First-principles data

Mo$_{3}$W$_{3}$B$_{2}$P$_{2}$ (Amm2, #38) by DFT-PBEsol → formation energy per atom -0.31 eV per atom